rhombohedral AlIn2ScN4 (R-3m, no. 166), ε_biax = +3.6% in the (0001) plane
functional: vdW-DF-cx
energy relative to the unstrained cell: 37.97 meV/atom
mean in-plane stress, positive in tension: 13.84 GPa

chalcopyrite silver indium sulfide (I-42d, no. 122), +1% uniaxial strain parallel to [100]
functional: SevenNet-0 (machine-learned potential)
energy relative to the unstrained cell: 0.188 meV/atom
uniaxial stress, positive in tension: 0.235 GPa

K2NiF4-type strontium orthotitanate, shear strain of +2.25% between the [001] and [110] directions
functional: LAK
energy relative to the unstrained cell: 1.619 meV/atom
shear stress: 1.646 GPa

LiNbO3-type zinc metagermanate, under uniaxial strain of +2% in the [11-20] direction, other dimensions fixed
functional: r²SCAN
energy relative to the unstrained cell: 4.814 meV/atom
uniaxial stress, positive in tension: 7.969 GPa

monoclinic TiSnO3 (P2_1/m, no. 11), ε_biax = -2.4% in the (010) plane
functional: r2SCAN+rVV10
energy relative to the unstrained cell: 4.577 meV/atom
mean in-plane stress, positive in tension: -2.330 GPa

hexagonal SnPtLa (P-6m2, no. 187), ε_biax = -2.4% in the (11-20) plane
functional: HSE06
remark: doubtful
energy relative to the unstrained cell: 7.910 meV/atom

monoclinic AlInSc2N4 (Pm, no. 6), -2% uniaxial strain parallel to [010]
functional: PBEsol
energy relative to the unstrained cell: 2.532 meV/atom
uniaxial stress, positive in tension: -3.107 GPa

T′-lanthanum cuprate (I4/mmm, no. 139), ε_biax = -1% in the (001) plane
functional: PET-OMAD-S (machine-learned potential)
energy relative to the unstrained cell: 2.208 meV/atom
mean in-plane stress, positive in tension: -1.702 GPa

tetragonal ZnCdSe2 (P-4m2, no. 115), ε_biax = -2% in the (001) plane
functional: SevenNet-l3i5 (machine-learned potential)
energy relative to the unstrained cell: 3.322 meV/atom
mean in-plane stress, positive in tension: -1.009 GPa

orthorhombic GeSiC (Imm2, no. 44), -1.5% uniaxial strain parallel to [100]
functional: HSE12
energy relative to the unstrained cell: 3.021 meV/atom
uniaxial stress, positive in tension: -4.625 GPa

cubic potassium tantalate (Pm-3m, no. 221), +1.5% equibiaxial strain in (110), other strain components zero
functional: WC
energy relative to the unstrained cell: 8.400 meV/atom
mean in-plane stress, positive in tension: 6.889 GPa

TeO3 (R-3c), -1.5% biaxial strain in the (11-20) plane
functional: MACE-MPA-0 (machine-learned potential)
energy relative to the unstrained cell: 5.090 meV/atom
mean in-plane stress, positive in tension: -4.567 GPa

orthorhombic CdPb3Te4 (Pmmm, no. 47), ε_biax = +1% in the (001) plane
functional: GFN1-xTB (tight binding)
energy relative to the unstrained cell: 2.902 meV/atom
mean in-plane stress, positive in tension: 1.510 GPa

rhombohedral indium monoselenide, ε_biax = +1.2% in the (0001) plane
functional: rev-vdW-DF2
energy relative to the unstrained cell: 1.665 meV/atom
mean in-plane stress, positive in tension: 0.790 GPa

cubic RuYNaH6 (F-43m, no. 216), ε_biax = -0.8% in the (111) plane
functional: vdW-DF-cx
energy relative to the unstrained cell: 0.572 meV/atom
mean in-plane stress, positive in tension: -1.230 GPa

tetragonal Al2FeMn (P4/mmm, no. 123), +2% equibiaxial strain in (100), other strain components zero
functional: MACE-MPA-0 (machine-learned potential)
energy relative to the unstrained cell: 7.646 meV/atom
mean in-plane stress, positive in tension: 4.668 GPa